Calculated properties

hexagonal TaSiC₂ in P6₃mc, N incorporated on the C sublattice (next to 4 Si), N doping level: 4.17% | PBE | density of states within about 0.4 eV of the Fermi level 0.281 states/eV per atom
CsNiCl3-type cesium cadmium bromide(10-10) surface, 19.8 Å slab | r2SCAN | ionization potential 6.08 eV
hexagonal ordered MgCl₁.₅Br₀.₅(11-20) surface in P-6m2, 10.8 Å slab | revTPSS (remark: doubtful: it includes the strain energy of another functional's geometry) | surface energy 0.01 J/m2
cubic rubidium cadmium fluoride, neutral missing F atom, 40-atom simulation cell | r2SCAN | mean outward shift of the defect site's first shell of neighbours -0.152 Å | largest shift of a host atom 0.152 Å
trigonal WMoS₂Te₂ in P3m1, P incorporated on the S sublattice (next to 3 W), P doping level: 25% | HSE06 (remark: doubtful) | net spin moment of the cell 0.425 μB | largest spin moment on one atom 0.259 μB
monoclinic Ti₂PtNiSi₂(010) surface in P2₁/m, 5.6 Å slab | PBE (remark: doubtful: it includes the strain energy of another functional's geometry) | surface energy 2.41 J/m2
2H-molybdenum ditelluride in P6₃/mmc, 2D form, 1L | rev-vdW-DF2 | electron effective mass 0.58 m_e
orthorhombic NaLiAu₂Ge₂ in Imm2, neutral missing Au atom, pure-element reservoirs, 24-atom supercell | PET-OMat-S (machine-learned potential) | formation energy 1.18 eV
monoclinic SrCaZn₄P₄ in C2/m | r2SCAN | volume 19.8 Å³/atom
hcp In in P63/mmc | LDA | density of states within about 0.4 eV of the Fermi level 0.484 states/eV per atom
monoclinic W₂Mo₃S₃Se₇ in Cm, 2D form, number of layers: 2 | r2SCAN | theoretical smallest direct gap 1.485 eV
tetragonal NbFeZn₂(110) surface in P4/mmm, 3.9 Å slab | PBEsol | magnetic moment 0.56 μB/atom